Task: estimate the r2SCAN with HSE06 band edges result for ErSi on a Si (110) substrate, with segregated Zn (remark: this method failed its lab check; 4f levels left out).
Answer: electron Schottky barrier 0.41 eV and hole Schottky barrier 0.71 eV

Q: What does r2SCAN with HSE06 band edges give for NbGa3 on AlN(10-10) (remark: this method failed its lab check)?
A: The electron Schottky barrier is 2.15 eV and the hole Schottky barrier is 3.46 eV.

Task: estimate the r2SCAN+rVV10 with HSE06 band edges result for a W2B (001) contact to BaB2Se6 (001) (remark: this method failed a lab check: a barrier's change between two metals on one substrate).
Answer: electron Schottky barrier 0.79 eV and hole Schottky barrier 1.80 eV

Task: estimate the r2SCAN+rVV10 with HSE06 band edges result for Im-3m Na(100) on F-43m AlP(110) (remark: this method failed a lab check: a barrier's change between two metals on one substrate).
Answer: electron Schottky barrier 0.77 eV and hole Schottky barrier 1.49 eV

Task: estimate the r2SCAN with HSE06 band edges result for RhAs on 3C-SiC(001) (remark: this method failed its lab check).
Answer: electron Schottky barrier 0.73 eV and hole Schottky barrier 1.49 eV

Task: estimate the r2SCAN+rVV10 with HSE06 band edges result for YAlO3 (100) covered by Ti (0001).
Answer: electron Schottky barrier 2.18 eV

Q: What does r2SCAN with HSE06 band edges give for Nb on ZnO(10-10) (remark: this method failed its lab check)?
A: The electron Schottky barrier is -0.19 eV and the hole Schottky barrier is 2.69 eV.

Task: estimate the r2SCAN result for Si→As substitution at the Pt2Si(001)/Si(001) junction interface (1.69×10¹⁴ atoms/cm²) (remark: the Fermi level reaches a band edge; an idealized interface; this method failed its lab check).
Answer: Schottky barrier height for electrons, φBn -0.01 eV and Schottky barrier height for holes 0.79 eV

Q: What does r2SCAN with HSE06 band edges give for Li on a BP (001) substrate (remark: this method failed a lab check: a barrier's change between two contacts on one III–V crystal; this method failed a lab check: a barrier's change between two nitrides or other such compounds on Si or Ge)?
A: The electron Schottky barrier is 0.72 eV and the hole Schottky barrier is 1.23 eV.

Q: What does r2SCAN+rVV10 with HSE06 band edges give for monolayer MoSSe (S side down) contacted by Ru (0001) (remark: this method failed a lab check: a barrier's change between two contacts, against spectra)?
A: The electron Schottky barrier is 0.66 eV and the hole Schottky barrier is 1.288 eV.

Q: What does r2SCAN+rVV10 with HSE06 band edges give for a Ni2Si (100) contact to SrZnF4 (112) (remark: this method failed a lab check: a barrier's change between two metals on one substrate)?
A: The electron Schottky barrier is 2.05 eV and the hole Schottky barrier is 5.61 eV.

Q: What does r2SCAN with HSE06 band edges give for CoSi2 on a Si (110) substrate, with segregated Pd (remark: this method failed its lab check)?
A: The electron Schottky barrier is 0.58 eV and the hole Schottky barrier is 0.54 eV.